Calculated properties

The reaction O-H* + Y(MeCp)3 → O-Y(MeCp)2* + MeCpH (Y(MeCp)3 = tris(methylcyclopentadienyl)yttrium) at a full inhibitor layer of butanethiol (bound by BuSH + OH* → C4H9S* + H2O; 3.3 per nm²) on a-HfO2 (6.7 OH/nm²) (1.19 nm² surface unit cell) was studied in ωB97M-V//r²SCAN+rVV10 (remark: not checked against measurements; a surface atom is drawn up, over an unknown barrier; one patch of a glass that a learned potential made; the separated products may be too high), where its reaction energy (from the separated reactants to the separated products) equals 0.17 eV. Within optB88-vdW//r²SCAN+rVV10, the reaction Si-H* + RuCp2 → Si-Ru(C5H5)* + CpH (with further changes of bonds; RuCp2 = bis(cyclopentadienyl)ruthenium) on Si(100)-(2×1) with one Si–OH and one Si–H per dimer and all Si–OH sites along the same edge of the row (1.18 nm² surface unit cell) (remark: not checked against measurements; other bonds change too) is found to have a reaction energy (from the separated reactants to the separated products) of 0.50 eV.